DFT results

Formula & Symmetry & Theory & Remark & N(E) within ~0.4 eV of EF [states/eV per atom] \\
\hline
AgCa₃ & No. 221 & PW91 & doubtful & 0.963 \\